{"formula": "h-BN", "sg": "P63/mmc", "case": "B on N's site next to N on B's site, at the measured lattice, charge +1, spin 1/2, about Cs symmetry, nucleus: N with 1 N at 1.34 Å and 2 B at 1.38 to 1.55 Å, part of the defect, 1.34 Å from the atom with the most spin", "xc": "r2SCAN on HSE06 geometries", "remark": "in a test radical the isotropic part was over 25% off the all-electron value", "¹⁴N isotropic hyperfine coupling constant [MHz]": 17.1, "nitrogen-14 anisotropic hyperfine parameter (A∥ − a)/2 [MHz]": 16.2}
{"formula": "wurtzite GaN", "sg": "P63mc", "case": "Mn on Ga's site next to a vacancy of Ga, charge -2, spin 3/2, about Cs symmetry, nucleus: N with 1 Mn at 1.72 Å and 2 Ga at 1.94 Å, 1.72 Å from the atom with the most spin", "xc": "HSE06", "remark": "may be spin-contaminated", "¹⁴N isotropic hyperfine coupling constant [MHz]": -9.68, "nitrogen-14 anisotropic hyperfine parameter (A∥ − a)/2 [MHz]": -4.32, "quadrupolar coupling constant C_Q for nitrogen-14 [MHz]": -1.25, "asymmetry of the EFG tensor": 0.83, "Voronoi spin population of the atom [electrons]": -0.364, "site-projected net spin of s character (PAW sphere) [electrons]": -0.015}
{"formula": "wurtzite AlN", "case": "ruthenium-on-aluminum substitution (Ru_Al), charge 0, spin 1/2, about C1 symmetry, nucleus: N with 3 Al at 1.84 to 1.88 Å and 1 Ru at 2.02 Å, 2.02 Å from the atom with the most spin, the higher in isotropic coupling's size of 2 such", "xc": "HSE06", "¹⁴N isotropic hyperfine coupling constant [MHz]": 9.89, "nitrogen-14 anisotropic hyperfine parameter (A∥ − a)/2 [MHz]": 4.49, "quadrupolar coupling constant C_Q for nitrogen-14 [MHz]": -0.87, "asymmetry of the EFG tensor": 0.78, "Voronoi spin population of the atom [electrons]": 0.071, "site-projected net spin of s character (PAW sphere) [electrons]": 0.004}
{"formula": "HfZrO4", "sg": "Pc", "case": "carbon-nitrogen pair (C_O–N_O), polar orthorhombic phase, Hf and Zr in alternate (001) planes, charge 0, spin 1/2, on the O site with 2 Hf and 2 Zr at a mean 2.19 Å and the O site with 2 Hf and 2 Zr at a mean 2.19 Å, about C1 symmetry, nucleus: N with 1 C at 1.43 Å, 2 Zr at 2.15 to 2.17 Å and 2 Hf at 2.41 to 2.56 Å, part of the defect, 1.43 Å from the atom with the most spin", "xc": "DD-PBE0 on HSE06 geometries", "¹⁴N isotropic hyperfine coupling constant [MHz]": 2.73, "nitrogen-14 anisotropic hyperfine parameter (A∥ − a)/2 [MHz]": 7.97, "Voronoi spin population of the atom [electrons]": 0.164}
{"formula": "Si2N2O", "sg": "Cmc21", "case": "Mn on Si's site, charge 0, spin 3/2, about C1 symmetry, nucleus: N with 2 Si at 1.73 Å and 1 Mn at 1.81 Å, 1.81 Å from the atom with the most spin", "xc": "r2SCAN on HSE06 geometries", "remark": "in a test radical the isotropic part was over 25% off the all-electron value", "¹⁴N isotropic hyperfine coupling constant [MHz]": -2.74, "nitrogen-14 anisotropic hyperfine parameter (A∥ − a)/2 [MHz]": -1.37}
{"formula": "β-SiC", "case": "carbon-nitrogen pair (C_Si–N_C), 3C polytype, charge 0, spin 1/2, about C3v symmetry, nucleus: N with 3 Si at 1.77 Å, part of the defect, 2.72 Å from the atom with the most spin", "xc": "DD-PBE0 on HSE06 geometries", "¹⁴N isotropic hyperfine coupling constant [MHz]": 15.5, "nitrogen-14 anisotropic hyperfine parameter (A∥ − a)/2 [MHz]": 0.47, "quadrupolar coupling constant C_Q for nitrogen-14 [MHz]": -2.45, "Voronoi spin population of the atom [electrons]": 0.014}